HSE06 on r2SCAN geometries run on amorphous InGaZnO4 of low density (5.53 g/cm³), Ga atom (bonded to 4 O; 2.80 Å from the defect) at interstitial H (charge +1; as a hydroxyl; nearest metals Zn at 2.4 Å, Ga at 2.7 Å, Zn at 2.8 Å, Ga at 2.8 Å and Zn at 2.9 Å) (remark: such values missed their lab check; a learned potential made the glass; the sign means little, as η is near 1) finished: quadrupole interaction constant C_Q of the ⁷¹Ga nucleus = 16.0 MHz
DFT-r2SCAN run on amorphous Ga2O3, Ga atom (bonded to 4 O; 3.90 Å from the defect) at an O vacancy with one H 3.0 Å away (charge -1; as H on metal; the missing O was bonded to 3 Ga; the metals nearest to the vacant site are Ga at 1.0 Å, Ga at 1.8 Å, Ga at 2.5 Å, Ga at 3.0 Å and Ga at 3.2 Å) (remark: such values missed their lab check; a learned potential made the glass; metals trap two of the electrons; includes a lasting rearrangement of the glass; the sign means little, as η is near 1) finished: quadrupole interaction constant C_Q of the ⁷¹Ga nucleus = -12.0 MHz, EFG asymmetry parameter η = 0.96
r2SCAN with semicore states run on amorphous ternary oxide containing gallium and zinc in a mole ratio of 1 to 1, Ga atom (bonded to 4 O at 1.79 to 1.96 Å), sample 3, generated by quenching, no defect introduced (remark: such values missed their lab check; a learned potential made the glass) finished: quadrupole interaction constant C_Q of the ⁷¹Ga nucleus = 25.0 MHz
HSE06 on r2SCAN geometries run on amorphous phase of In-Ga-Zn-O with 2:3:1 cation stoichiometry, Ga atom (bonded to 5 O; 3.56 Å from the defect) at an O vacancy (charge +2; the missing O was bonded to 1 In, 2 Ga and 1 Zn; nearest metals Zn at 2.2 Å, Ga at 2.3 Å, Ga at 2.3 Å, In at 2.5 Å and Ga at 3.3 Å) (remark: such values missed their lab check; a learned potential made the glass; includes a lasting rearrangement of the glass) finished: quadrupole interaction constant C_Q of the ⁷¹Ga nucleus = -8.4 MHz
LAK on r2SCAN geometries run on amorphous phase of In-Ga-Zn-O with 1:4:1 cation stoichiometry, Ga atom (bonded to 6 O; to 5 O without the defect; 2.50 Å from the defect) at interstitial H (charge -1; as a hydroxyl; nearest metals In at 2.4 Å, Ga at 2.5 Å, Ga at 2.7 Å, In at 2.8 Å and In at 2.8 Å) (remark: such values missed their lab check; a learned potential made the glass; metals trap two of the electrons, and in HSE06 such forms are almost never as stable as charge +1; includes a lasting rearrangement of the glass) finished: quadrupole interaction constant C_Q of the ⁷¹Ga nucleus = 12.2 MHz
LAK on r2SCAN geometries run on amorphous phase of In-Ga-Zn-O with 2:1:1 cation stoichiometry, Ga atom (bonded to 4 O; 3.25 Å from the defect) at an O vacancy with one H 3.1 Å away (charge -1; as H on metal; the missing O was bonded to 1 Ga and 2 Zn; the metals nearest to the vacant site are Zn at 1.6 Å, Ga at 1.6 Å, Zn at 2.2 Å, Zn at 2.6 Å and In at 3.3 Å) (remark: such values missed their lab check; a learned potential made the glass; the structure isn't a minimum in HSE06; it may ionize in a larger cell; metals trap two of the electrons, and in HSE06 such forms are almost never as stable as charge +1; the sign means little, as η is near 1) finished: quadrupole interaction constant C_Q of the ⁷¹Ga nucleus = 9.8 MHz
LAK on r2SCAN geometries run on amorphous ternary oxide containing gallium and zinc in a mole ratio of 5 to 1, Ga atom (bonded to 5 O at 1.88 to 2.02 Å) (the lower in coupling of 2 such), sample 8, generated by quenching, no defect introduced (remark: such values missed their lab check; a learned potential made the glass) finished: quadrupole interaction constant C_Q of the ⁷¹Ga nucleus = -17.2 MHz
HSE06 on r2SCAN geometries run on amorphous ternary oxide containing indium and gallium in a mole ratio of 1 to 5, Ga atom (bonded to 4 O; 3.35 Å from the defect) at interstitial H (charge -1; as H on metal; nearest metals Ga at 1.5 Å, Ga at 2.7 Å, Ga at 2.9 Å, In at 3.2 Å and Ga at 3.3 Å) (remark: such values missed their lab check; a learned potential made the glass; usually not the lowest form at this charge; includes a lasting rearrangement of the glass) finished: quadrupole interaction constant C_Q of the ⁷¹Ga nucleus = 34.7 MHz